Simulation summary

bare tungsten(110), reaction [C2H5O]* + Hf(MeCp)2Me(OMe) → Me* + [C2H5O]Hf(MeCp)2(OMe) (Hf(MeCp)2Me(OMe) = methoxo(methyl)bis(methylcyclopentadienyl)hafnium) at a full inhibitor layer of ethanol (bound by EtOH → C2H5O* + ½ H2; 6.7 per nm²), 1.48 nm² cell, gas at 10 Pa
functional: transition-state theory on r²SCAN+rVV10
remark: not checked against measurements; a higher saddle may lie on the way; an inhibitor lifts off the surface, over an unknown barrier; from a constrained structure, not a true saddle; includes a rearrangement of the surface; the separated products may be too high; the top may be a constrained point on the way into the layer; with estimated vibrations
log10 of net reaction events per site per second at 150 °C, disregarding competing reactions: -32.5
log10 of net reaction events per site per second at 250 °C, disregarding competing reactions: -27.3
log10 of net reaction events per site per second at 350 °C, disregarding competing reactions: -23.7

an O vacancy near the interface of amorphous HfO2 on amorphous Al2O3, 5.1 Å into the amorphous Al2O3 from interface 2, at a site bonded to 3 Al
functional: HSE06
remark: one site in one model; a metastable level; not converged with the cell's size; this method missed its lab check
thermodynamic transition level ε(+1/0) relative to the valence band maximum of amorphous HfO$_2$: 3.29 eV
E$_{CBM}$(a-HfO$_2$) − ε(+1/0): 2.26 eV
thermodynamic transition level ε(+1/0) relative to the valence band maximum of amorphous Al$_2$O$_3$: 3.25 eV
E$_{CBM}$(a-Al$_2$O$_3$) − ε(+1/0): 2.19 eV

Ru(cyclo[C(CH2CH2)CHCHCHCH])(dmpd) adsorbed on Ru(10-11), dmpd: 2,4-dimethylpentadienyl
functional: rev-vdW-DF2
remark: this method missed its lab check
formation energy w.r.t. Ru(s) + CH$_4$(g) + H$_2$(g): 9.48 eV

Mo-decorated Σ5 (210)[001] symmetric tilt GB in face-centred cubic Ir, substituting for Ir, 3.03 solute atoms per nm²
functional: PBEsol with spin–orbit coupling + Landauer transport
remark: the same calculation in r2SCAN missed its lab check on pure metals' clean boundaries; may not be converged
solute contribution to the specific grain boundary resistance: 0.189 fΩ m²
resistance–area product (RA): 0.685 fΩ m²
mean electron reflectivity: 57.3 %
specific Landauer conductance (per unit area): 0.8358 ×10¹⁵ S/m²